trigonal Y2CF2 [P-3m1]
functional: DFT-r2SCAN
ΔE(VB1–VB2): 0.00 eV